Q: What does PBEsol ΔSCF on r2SCAN+rVV10 geometries give for a surface Hf atom (bonded to 5 O, and to O of the adsorbate; 1.7 Å below the adsorbate-free surface's top heavy atom) beside reacted acetic acid (split into C2H3O2 (on Hf) and H (on O)) on clean a-HfO₂ slab (coverage = 0.84/nm2) (remark: its lab check passed, but had no case like this; one small patch, and a learned potential made the glass; other products may be lower; less sure for a transition metal in a compound)?
A: The Hf 4f7/2 core-level shift with respect to the substrate line is 0.23 eV.

Q: What does r2SCAN give for Ge-doped GaP (F-43m, 7.7×10²⁰ cm⁻³, 3.12% of P sites substituted) (periodic dopants in the neutral charge state, lattice vectors of the r2SCAN-relaxed undoped host, spin-orbit effects omitted) (remark: not checked against measurements)?
A: The energy separation of the L valley from the lowest conduction band minimum in the undoped crystal is 0.184 eV, the conduction valley shift (EL − Ec)_doped − (EL − Ec)_undoped is 0.000 eV, the Γ-valley offset from the conduction band edge in the undoped material is 0.486 eV and the change from undoped to doped in the band-edge-referenced energy of the conduction valley at k = 0 is 0.073 eV.

Q: What does r2SCAN give for the Pd3Si-terminated Fe2P-type Pd2Si(0001) / 7.4 F atoms per nm² / Pd3Si2-terminated Fe2P-type Pd2Si(0001) junction (sequence given from the bottom, parallel close-packed rows, twinned leads) (remark: this method missed its lab check; an idealized interface; the parted faces rebuild; a lower structure may exist)?
A: The W_sep (weakest cleavage plane) is 1.60 J/m^2.

Q: What does r2SCAN+rVV10//rev-vdW-DF2 give for CH3C(CH2)CH2 adsorbed on Hf/N-terminated HfN(100) (remark: the same calculation in rev-vdW-DF2 missed its lab check)?
A: The formation energy w.r.t. CH₄(g) + H₂(g) is 2.16 eV.

Task: estimate the transition-state theory on RPBE//r2SCAN+rVV10 result for the reaction O-V(NMe2)3* → O-V(NMe2)(NMeCH2)* + HNMe2 (hydrogen transfer between ligands; following O-H* + V(NMe2)4 → O-V(NMe2)3* + HNMe2; the grafted V is bonded to one O of the surface) on α-cristobalite SiO₂(101) surface with a single-silanol density of 4.9 nm⁻² (slab model with a 1.63 nm² lateral cell) (remark: not checked against measurements; the reference surface isn't in its lowest form).
Answer: log10 k (s⁻¹) for barrier crossing from the initial state of the path, 100 °C -9.6, log10 k (s⁻¹) for barrier crossing from the initial state of the path, 200 °C -4.9, log10 k (s⁻¹) for barrier crossing from the initial state of the path, 300 °C -1.9 and log10 k (s⁻¹) for barrier crossing from the initial state of the path, 400 °C 0.3

Q: What does transition-state theory on HSE06-D3(BJ)//r2SCAN+rVV10 give for the etch step H(g) → H (on the site's neighbour Si), with none of the surface's bonds parted (the first reaction of H• near the Si-Si back bond of (*Si)2SiCl2; once the site has reacted with 1 Cl2) on Cl/Si₀.₅Ge₀.₅(100)-(2×1) at a coverage of one Cl on each dimer atom (near the site: one Si that starts bonded to Si at 2.33, Si at 2.35, Si at 2.35 and Ge at 2.41 Å, 1.22 nm² cell) (remark: this method missed its lab check on barriers; another bond may react more easily; includes the strain of a crowded layer; one random arrangement of the alloy; semilocal DFT tends to lower or remove radicals' barriers; the saddle may be that of another motion)?
A: The log10(r/s⁻¹) for barrier crossing per vacant site from the gas at 1 Torr and 25 °C is 3.0, the log10(r/s⁻¹) for barrier crossing per vacant site from the gas at 1 Torr and 250 °C is 3.9 and the log10(r/s⁻¹) for barrier crossing per vacant site from the gas at 1 Torr and 600 °C is 4.5.

Q: What does r2SCAN with HSE06 band edges give for a substitutional Ag impurity at the Ti site (Ag_Ti) in tetragonal TiBaO₃ (remark: the perfect host is probably unstable at 0 K; less sure for a partly filled d or f shell; a charge may not be stable; the host's gap is unsure)?
A: The E(+1/0) - E_VBM is 0.67 eV, the E_CBM - E(+1/0) is 2.64 eV, the E(0/−1) - E_VBM is 0.86 eV and the E_CBM - E(0/−1) is 2.45 eV.

Task: estimate the r2SCAN on r2SCAN+rVV10 geometries result for the reaction Si-O + HCl → Si-Cl + H-O of one molecule with one Si-O bond in amorphous SiOₓ with x = 1.75 (modelled as Si40O70) (at one 1.62 Å bond picked as typical, with the attacked Si bonded to 3 O and 1 Si, and the leaving O to 2 Si at an angle of 156° to the bond) (remark: not checked against measurements; the glass is a bond-switching model).
Answer: initial-state energy (molecule next to the bond) referenced to the free gas and the bare glass 1.16 eV

Task: estimate the TASK on r2SCAN geometries result for GaAlAs2 (P-4m2) with C on 3.12% of the As sites (6.8×10²⁰ cm⁻³) (ordered alloy, periodic array of neutral dopants, at the undoped r2SCAN lattice, no spin-orbit coupling) (remark: not checked against measurements).
Answer: ratio of free-hole concentration to dopant concentration 1

Q: What does LAK on r2SCAN geometries give for an O atom (neighbours Zn at 1.92 Å (which has 3 O), Zn at 1.95 Å (4 O), Zn at 1.97 Å (4 O), Zn at 2.10 Å (4 O); 2.84 Å from the defect) at an O vacancy holding one H (charge 0; as H on metal; the missing O was bonded to 4 Zn; nearest metals Zn at 1.5 Å, Zn at 1.6 Å, Zn at 1.8 Å, Zn at 2.4 Å and Zn at 3.5 Å) in amorphous Ga-Zn oxide (Ga:Zn = 1:2) (remark: a learned potential made the glass; this form is never the stable one in HSE06)?
A: The integrated s spin density within the atom's PAW sphere is 0.005 electrons and the p contribution to the atom's net spin in its projector augmented-wave (PAW) sphere is 0.058 electrons.

Task: estimate the ωB97M-V/SMD//B3LYP-D4 with no outer waters result for aqueous [Ru(HO2)2(H2O)4]²⁺ (octahedral, triplet, ligand bound by 2 O, protonated at O ×2; ligand, in any protonation state: peroxide) (remark: a ligand is largely a radical, so the oxidation state is only formal).
Answer: E(HOMO) -10.371 eV, E(LUMO) (may correspond to a diffuse state) -2.278 eV, solvation energy from a continuum solvent model -1013.2 kJ/mol and dipole moment relative to the centre of mass 16.43 D

Q: What does r2SCAN give for interstitial Mn in alpha-quartz GeO2 [P3121] (remark: this charge state isn't settled)?
A: The dNN(Mn–O) at q = +4 is 1.74 Å, the dNN(Mn–O) at q = +2 is 2.06 Å and the dNN(Mn–O) at q = 0 is 2.02 Å.

Q: What does r2SCAN on r2SCAN+rVV10 geometries give for a surface Ir atom (bonded to O and 9 Ir, and to I of the adsorbate; 1.2 Å below the adsorbate-free surface's top heavy atom; one of 2 alike) beside intact adsorbed TiI4 on Ir(111), with a quarter layer of O in fcc hollows (2×2) (coverage 0.98 per nm²) (remark: at best metastable, as a reacted form is lower; a bond of the surface opens)?
A: The ground-state Bader charge of Ir is 0.21 e and the Bader charge on core-ionised Ir, counting the hole's positive charge is 0.05 e.

Q: What does RPBE on rescaled r2SCAN geometries give for C at an interstitial site (Cᵢ) in TiRu [Pm3̄m] (lowest-energy site, C coordinated by 2 Ru and 4 Ti, C from CH₄ with H₂ as by-product) (remark: not checked against measurements)?
A: The heat of solution without zero-point correction is 2.72 eV and the dissolution energy with r2SCAN zero-point correction is 2.19 eV.

Task: estimate the HSE06 on r2SCAN geometries result for an O atom (bonded to 3 Ga; 3.91 Å from the defect) at interstitial H (charge -1; as H on metal; nearest metals Ga at 1.7 Å, Zn at 1.7 Å, Ga at 3.0 Å, Ga at 3.1 Å and Ga at 3.2 Å) in amorphous ternary oxide containing gallium and zinc in a mole ratio of 5 to 1 (remark: such values missed their lab check; a learned potential made the glass; usually not the lowest form at this charge; includes a lasting rearrangement of the glass).
Answer: ¹⁷O C_Q 4.83 MHz

Q: What does r2SCAN + T-matrix give for Re on Ga's site in wurtzite GaN [P63mc] (charge +2, 2 unpaired electrons) (remark: not checked against measurements; the defect's scattering is probably a little low; a charged defect's resonance can depend on the cell's size; leaves out scattering by the defect's spin or reorientation)?
A: The lowest phonon resonance frequency (sharp or broad resonance) in the scattering phase shifts is 2.9 THz.

Task: estimate the PBEsol on r2SCAN geometries result for Os impurity in ZrC [Fm3̄m] (element-rich limits at μi = μi(pure element) or where a vacancy formation energy reaches zero, other compounds neglected) (remark: the same calculation in r2SCAN missed its lab check).
Answer: activation energy for C-vacancy-mediated diffusion at equilibrium under Zr-rich conditions, referenced to the most stable site 4.37 eV and Q (V_C mechanism, equilibrium, C-rich, from the most stable site) 7.27 eV

Task: estimate the r2SCAN result for He diffusing interstitially in TaN [P6̄2m] (remark: not checked against measurements).
Answer: diffusion barrier along [001] without ZPE correction 0.15 eV and ZPE-corrected diffusion barrier along [001] 0.19 eV

Task: estimate the r2SCAN result for cleavage along a (100) plane doped with Y at Cu sites in Cu [Fm3̄m] (Y at the cleaved surface after relaxation, Y areal density 3.92 nm⁻², i.e. 1 per 4 in-plane primitive cells, uncharged cell, interlayer spacing 1.79 Å at the cut).
Answer: WF (of the face with Y) 2.6 eV

Task: estimate the r2SCAN-D4/SMD//B3LYP-D4 result for Hf-O bond scission in Hf(OSiH₃)₂(OH)-OSiH₃ (Hf silicate cluster model) by H₂O₂ in water without O-O bond cleavage (3 additional explicit waters, etchant concentration 1 mol/L, via initial coordination of the entering group to the metal) (remark: this method missed its lab check; the change with temperature is unreliable; the metal has fewer neighbors than in many solids, so may react far more easily than its film; the metal may hold too few waters; ωB97M-V's barriers on metals are below measured ones; forms with a further bridge, which can be much lower, were left out).
Answer: base-10 logarithm of the per-bond Eyring rate in s⁻¹ at 80 °C and an etchant concentration of 1 mol L⁻¹ 5.4

Task: estimate the HSE06+D3(BJ) result for an O vacancy near the a-Al₂O₃/monolayer-MoS₂ interface (5.3 Å from interface 2 in a-Al₂O₃, coordinated by 3 Al) (remark: one site in one model; one charge is only metastable; a nearby site is lower; a lower state of another sort isn't counted; not converged with the cell's size; a lower structure may be missing; this method missed its lab check).
Answer: Fermi level at the +2/+1 charge-state crossover, relative to the monolayer MoS₂ VBM 3.42 eV, (+2/+1) charge transition level relative to the monolayer MoS₂ CBM, measured downward -1.30 eV, ε(+2/+1) − E_VBM, a-Al₂O₃ 4.30 eV, (+2/+1) charge transition level below the CBM of amorphous Al₂O₃ 1.13 eV, Fermi level at the +2/0 charge-state crossover, relative to the monolayer MoS₂ VBM 2.77 eV and (+2/0) charge transition level relative to the monolayer MoS₂ CBM, measured downward -0.65 eV

Q: What does PBEsol on rescaled r2SCAN geometries give for Br at a vacancy trap on the Ti sublattice of AlTiN₂ [I4₁/amd] (remark: not checked against measurements; the small cell strains the interstitial, raising its energy; the lone vacancy reconstructs, with one Al atom moved from its own site to a site of Ti)?
A: The log10 of the vacancy concentration per host atom required to trap 50% of the Br at 100 °C is -32.7, the log10 of the vacancy concentration per host atom required to trap 50% of the Br at 400 °C is -18.0 and the log10 of the vacancy concentration per host atom required to trap 50% of the Br at 800 °C is -11.2.

Q: What does RPBE + harmonic transition-state theory on rescaled rev-vdW-DF2 geometries and vibrations give for N out-diffusion at the Al/Ir-terminated IrAl(110) surface (5.9 at./nm² of adsorbed N (3 per simulation cell), weakest-bound atom migrating from the deeper (2.15–4.3 Å) to the shallower (≤ 2.15 Å) subsurface region, most stable site in each, others as surface spectators) (remark: not checked against measurements; the layer reconstructs the surface, and other reconstructions may be lower; a whole plane shifted sideways, so it may depend on the slab's size)?
A: The log₁₀(k/s⁻¹) at 200 °C is 3.2, the log₁₀(k/s⁻¹) at 300 °C is 4.9 and the log₁₀(k/s⁻¹) at 400 °C is 6.1.

Q: What does LAK on r2SCAN geometries give for an O atom (bonded to 3 Ga and 1 Zn; 3.23 Å from the defect) at an O vacancy (charge 0; the missing O was bonded to 2 Ga and 1 Zn; nearest metals Ga at 1.5 Å, Ga at 1.5 Å, Zn at 2.3 Å, Ga at 2.9 Å and Ga at 3.3 Å) in amorphous ternary oxide containing gallium and zinc in a mole ratio of 2 to 1 (remark: such values missed their lab check; a learned potential made the glass)?
A: The ¹⁷O C_Q is 3.33 MHz.